## Ni2B in I4/mcm, #140
RPBE results
remark: not checked against measurements
ρλ along the a axis at constant λ: 9.34 ×10⁻¹⁶ Ω m²
resistivity–mean free path product for transport along c, constant-λ approximation: 6.13 ×10⁻¹⁶ Ω m²
direction-averaged ρ₀λ product (constant mean free path approximation): 7.95 ×10⁻¹⁶ Ω m²

## β-Si3N4(0001) with 6.0 surface NH2 and 6.0 surface NH species per square nanometre, reaction N-SiH2Cl* + N2H4 → N-SiH2(NHNH2)* + HCl (co-reactant's ligand exchange; following N-H* + SiH2Cl2 → N-SiH2Cl* + HCl; the grafted Si is bonded to one NH of the surface), 1.50 nm² cell
transition-state theory on ωB97M-V//r2SCAN+rVV10 results
remark: r2SCAN+rVV10 missed its lab check on barriers; the products lie above the transition state
log10 of the surface reaction rate constant in s⁻¹, starting from the adsorbed state, at 300 °C: 6.0
log10 of the surface reaction rate constant in s⁻¹, starting from the adsorbed state, at 400 °C: 6.7

## amorphous InGaZnO4 with a low mass density of 4.75 g cm⁻³, O atom (bonded to 3 Zn at 1.84 to 1.96 Å), defect-free, quenched sample 6
r²SCAN results
remark: such values missed their lab check; a learned potential made the glass
NQCC C_Q for ¹⁷O: 4.64 MHz
EFG asymmetry parameter η: 0.45

## loss of one Cl atom from adsorbed Ta(CH3)3Cl2 to the surface, forming Ta(CH3)3Cl* and Cl*, on Al-terminated Al3Ta(110)
harmonic transition-state theory on RPBE//rev-vdW-DF2 results
log10 of the reverse rate coefficient in s⁻¹ per surface site at 300 °C, for unit coverages of the reacting species: 0.3
log10 of the probability of reaction per surface impingement from the gas at 300 °C: -12.1

## dissociation of IrF2(NH2)⁺ into IrF2 and NH2⁺ in the gas phase
ωB97M-V//ωB97X-D3(BJ) results
remark: not checked against measurements
dissociation energy at 0 K: 4.53 eV

## tricarbonyl(2,3-dimethylbutadiene)ruthenium adsorbed on Si(100)-(2×1), with one OH and one H on each dimer, and every OH on the same side of the row, coverage 0.85 per nm², intact
ωB97M-V//r2SCAN+rVV10 results
remark: not checked against measurements
E_ads (negative for stable adsorption): -0.73 eV

## P42/nmc HfO2 containing 12.5 cation% Gd, 6.25 cation% Ce and compensating vacancies on 3.12% of O sites, stress-free, one quasi-random Hf26Gd4Ce2O62 cell
r²SCAN results
remark: not checked against measurements; the tetragonal cell is distorted, and is tetragonal only on average
average high-frequency dielectric constant ε_∞: 4.80

## saddle point for the gas-phase Ni(CH2CHCH2)2 + AlH3 → NiH(CH2CHCH2) + AlH2(CH2CHCH2) ligand-exchange reaction, singlet path, step 2 of 2
ωB97X-D3(BJ) results
d(Al–C) for the bond formed by the reaction: 2.00 Å
Mayer bond index of the Al-C bond that the reaction creates: 0.98